Computed values

compound	symmetry	case	method	remark	result
bare W(110)	-	trimethylaluminium adsorbed on a full inhibitor layer of butanethiol (bound by BuSH → C4H9* + S* + ½ H2; 2.7 per nm²), less one molecule per cell,, 1.48 nm² cell	optB88-vdW//r²SCAN+rVV10	not checked against measurements	molecular adsorption energy (negative if bound) -1.56 eV
an As vacancy near the interface of Al2O3 on cation-terminated In0.5Ga0.5As(001)	-	4.8 Å into the In0.5Ga0.5As from interface 2, the lower cation-terminated (001) face of In0.5Ga0.5As against Al2O3, at a site bonded to 2 Ga + 2 In	HSE06 hybrid DFT	one site in one model; a metastable level; this method missed its lab check	(+3/+2) charge transition level above the VBM of In0.5Ga0.5As 0.15 eV; thermodynamic transition level (+3/+2), energy below the conduction band edge of In0.5Ga0.5As 0.37 eV; (+3/+2) charge transition level above the a-Al2O3 VBM 2.06 eV; E_CBM(a-Al2O3) − ε(+3/+2) 3.38 eV; (0/-1) charge transition level above the VBM of In0.5Ga0.5As 0.52 eV; thermodynamic transition level (0/-1), energy below the conduction band edge of In0.5Ga0.5As 0.00 eV
gaseous WPhCl5⁺	-	doublet, cation of: pentachloro(phenyl)tungsten	ωB97X-D3(BJ)	-	minimum Cl atomic spin population (Hirshfeld) 0.01; highest Hirshfeld spin population among the chlorine atoms 0.23
reaction star-C4* → CCC* + C* on Si-terminated IrSi(011) (axes b < a < c)	-	star-C4: three bare carbon atoms around a fourth	r²SCAN+rVV10//rev-vdW-DF2	the same calculation in rev-vdW-DF2 missed its lab check	activation barrier relative to the adsorbed reactant 1.46 eV
(110)-oriented silicon terminated with one hydrogen per topmost surface atom	-	SnCl4 adsorbed, surface cell area 1.25 nm²	optB88-vdW//r²SCAN+rVV10	not checked against measurements	molecular adsorption energy (negative if bound) -0.48 eV
gaseous SiCl(NH2)3⁺	-	doublet, cation of: triaminochlorosilane	ωB97X-D3(BJ)	-	maximum N-Si-N angle 110 deg
one Ca interstitial in carbon-doped oxide (SiCOH) with a methyl-to-Si ratio of 1/3	-	q = +2, cell-to-cell mean	DD-PBE0 on r²SCAN geometries	not checked against measurements; the glass is a bond-switching model	migration barrier over 10 Å from the lowest-energy site 1.33 eV
a-In–Ga–Zn–O with cation ratio In:Ga:Zn = 3:1:2	-	Zn atom (bonded to 4 O at 1.92 to 2.04 Å), defect-free, melt-quenched sample 1	LAK on r²SCAN geometries	such values missed their lab check; a learned potential made the glass	nuclear quadrupole coupling constant C_Q of ⁶⁷Zn 16.5 MHz
RuSi	Pm-3m	in tension along [111], other stresses relaxed	GGA-PBEsol	past the first instability in r2SCAN	Cauchy stress at 10% tensile strain 16.8 GPa; Cauchy stress at 12.5% tensile strain 19.0 GPa; Cauchy stress at 15% tensile strain 20.3 GPa; Cauchy stress at 17.5% tensile strain 21.1 GPa; Cauchy stress at 20% tensile strain 21.6 GPa; Cauchy stress at 22.5% tensile strain 21.8 GPa
amorphous Si3N4 film surface with NH2 and NH site densities of 4.3 and 4.3 nm⁻², respectively	-	reaction N-H* + MoO2Cl2 → N-MoO2Cl* + HCl at a full inhibitor layer of butyltrihydroxysilane (bound by Si(nBu)(OH)3 + NH2* → SiC4H11O3* + NH3; 3.4 per nm²), less one molecule per cell,, 1.16 nm² slab cell, gas phase at 10 Pa	transition-state theory on HSE06-D3(BJ)//r²SCAN+rVV10	not checked against measurements; an unconfirmed saddle; its edge-sharing tetrahedra may be unusually reactive; one patch of a glass that a learned potential made; the reference layer relaxed to a lower form; the separated products may be too high; the slab has a lower form; with estimated vibrations	log10 of the net rate per site in s⁻¹ at 250 °C, ignoring competing reactions 4.0; log10 of the net rate per site in s⁻¹ at 400 °C, ignoring competing reactions 3.6; log10 of the net rate per site in s⁻¹ at 550 °C, ignoring competing reactions 3.3
gas-phase reaction ZnBr2 + H2O → ZnBr(OH) + HBr	-	-	CCSD(T)//PBE0-D3(BJ)	not checked against measurements	enthalpy change of the reaction at 298 K 99.8 kJ/mol
gas-phase dissociative ionization e⁻ + TaCl3(NEtMe) → TaCl2(NEtMe)⁺ + Cl + 2 e⁻	-	-	PBE0-D3(BJ)//ωB97X-D3(BJ)	not checked against measurements	thermodynamic threshold energy at 0 K 11.05 eV